Task: estimate the r2SCAN result for t-phase Hf₀.₅Zr₀.₅O₂ (space group P42/nmc) with 6.25 cation% Ge (epitaxially strained to the (111) plane of the polar phase at -3% biaxial strain, in its own lowest-energy orientation, single Hf₁₅Zr₁₅Ge₂O₆₄ SQS) (remark: the same calculation in r2SCAN+rVV10 missed its lab check; the tetragonal cell is distorted, and is tetragonal only on average).
Answer: energy relative to the antipolar Pbca film -40.5 meV per formula unit